Calculated properties

Cs₆BiSbSe₆ [R3m, no. 160] by LDA → directionally averaged hole effective mass (harmonic mean) 1.402 mₑ
HfZrSi₄C₆ [Cm, no. 8] by PBEsol → median energy of optical transitions 4.305 eV
CrPtAl [P6₃/mmc, no. 194] by PBEsol (remark: not the ground state) → polycrystalline transverse sound velocity 2.233 km s⁻¹, Debye temperature (elastic) 307.0 K
BaRhIrSn₂ [I4̄m2, no. 119], -1.2% biaxial strain in the (100) plane by SCAN → DOS near EF (about ±0.2 eV) 0.363 states/eV per atom